Simulation summary

Calculations on the reaction O-H* + MoOF4 → O-MoOF3* + HF on methylated amorphous SiO$_2$ with 2.8 Si-CH$_3$/nm² and 1.4 OH/nm² (model of SiOCH) (1.45 nm² cell, gas at 10 Pa) with transition-state theory on rev-vdW-DF2//r2SCAN+rVV10 (remark: not checked against measurements; one patch of a glass that a learned potential made; the slab may have a lower form) yield an activation energy from the local Arrhenius slope for gaseous product desorption at 250 °C of 0.38 eV and a 250 °C desorption rate constant of the gaseous product, as log10(k/s⁻¹) of 12.5. Calculations on a Co-on-Hf substitution (Co$_{\mathrm{Hf}}$) in m-HfO$_2$ (charge +1, spin 1, about C1 symmetry) with DD-PBE0 on HSE06 geometries (remark: a lower, rearranged state exists; the ground state is unsure) yield a summed spin population Σρ(Co) of 1.20 electrons, a summed spin population Σρ(Hf) of -0.01 electrons and a summed spin population Σρ(O) of 0.81 electrons. Calculations on Fe in an interstitial position (Fe$_{\mathrm{i}}$) in cubic In$_2$O$_3$ with r2SCAN with HSE06 band edges (remark: a lower state may be missing; a further charge may be stable) yield a lower limit of the stable charge states of 1 e. Calculations on the reaction Ni(Me-amd)2* + H* → Ni(Me-amd)* + HMe-amd* on Si-terminated NiSi2(111) (HMe-amd: N,N'-dimethylacetamidine, Me-amd: N,N'-dimethylacetamidinate) with r2SCAN+rVV10//rev-vdW-DF2 (remark: the same calculation in rev-vdW-DF2 missed its lab check; the saddle is only one stage's, and another may be higher; DFT didn't follow the whole path) yield an activation energy relative to the separately adsorbed reactants of 1.46 eV. With r2SCAN+rVV10//rev-vdW-DF2, we obtain for Ru(cod) adsorbed on Ru(0001) (cod: 1,5-cyclooctadiene) (remark: the same calculation in rev-vdW-DF2 missed its lab check) a formation energy (reference species: Ru(s), CH$_4$(g), H$_2$(g)) of 8.00 eV. Calculations on the gas-phase reaction Cu(dmap)2 + NH3 → Cu(NH2)(dmap) + Hdmap (dmap: 1-dimethylamino-2-propoxo) with PBE0-D3(BJ) (remark: not checked against measurements; the saddle lies below the separated products; the barrier from the reactants' complex may be much higher) yield an apparent enthalpy barrier of the single step at 298 K, relative to infinitely separated reactants of 34.3 kJ/mol and an entropy change from separated reactants to the transition state of one step (298 K, 1 bar) of -164 J/(mol K). With RPBE on r2SCAN geometries, we obtain for Ti at a substitutional site (Ti$_{\mathrm{Mo}}$) in Mo in No. 229 (remark: not checked against measurements) a dissolution energy of Ti, referenced to bulk Ti of -0.83 eV. Calculations on VO(OH)$_2$⁺ formation via neutral loss of OH from VO(OH)$_3$⁺ in the gas phase with ωB97M-V//ωB97X-D3(BJ) (remark: not checked against measurements) yield an energy change on dissociation at 0 K of 1.77 eV. With rev-vdW-DF2//r2SCAN+rVV10, we obtain for the reaction Hf(NMe2)4 → Hf(NMe2)3* + NMe2* (dissociative adsorption) on bare hexagonal La2O3(0001) (1.20 nm² cell) (remark: not checked against measurements) a reactant adsorption energy (negative if bound) of -2.14 eV, a ΔE$_{rxn}$ from the separated reactants to the product of -1.26 eV and a reaction energy relative to the separated reactants, product at the best site found of -1.35 eV. Calculations on an adlayer of CoCp on Al/Co-terminated CoAl(110) (1.6 nm² cell) with rev-vdW-DF2 (remark: not checked against measurements; the program warned about an electronic state) yield a ΔE$_f$ per adsorbate at 1.3 nm^-2 vs. Co(s), CH$_4$(g), H$_2$(g), mean of 4.89 eV, a ΔE$_f$ per adsorbate at 1.9 nm^-2 vs. Co(s), CH$_4$(g), H$_2$(g), mean of 4.92 eV, a ΔE$_f$ per adsorbate at 3.8 nm^-2 vs. Co(s), CH$_4$(g), H$_2$(g), mean of 5.33 eV and a ΔE$_f$ per adsorbate at 4.4 nm^-2 vs. Co(s), CH$_4$(g), H$_2$(g), mean of 5.59 eV. With transition-state theory on optB88-vdW//r2SCAN+rVV10, we obtain for the reaction PhCOOH → C7H5O2* + H* (by O-H scission; PhCOOH = benzoic acid) on clean W(110) (1.13 nm² cell, gas at 10 Pa) (remark: r2SCAN+rVV10 missed its lab check on sticking probabilities) a log10(r$_{net}$ / s⁻¹) per site at 150 °C, competing reactions neglected of 4.4, a log10(r$_{net}$ / s⁻¹) per site at 250 °C, competing reactions neglected of 4.3, a log10(r$_{net}$ / s⁻¹) per site at 350 °C, competing reactions neglected of 4.3 and a log10(r$_{net}$ / s⁻¹) per site at 450 °C, competing reactions neglected of 4.2. With r2SCAN ΔSCF on r2SCAN+rVV10 geometries, we obtain for a surface Ni atom (bonded to 12 Ni; 1.7 Å below the surface's top heavy atom; one of 16 alike) of clean Ni(100) (remark: about the mean of a spin-split line) a Ni 2p3/2 relative binding energy (substrate line set to zero) of -0.02 eV, an initial-state component of the Ni 2p3/2 binding energy shift with respect to the substrate line of 0.00 eV and a final-state component of the Ni 2p3/2 CLS (referenced to the substrate line) of -0.02 eV.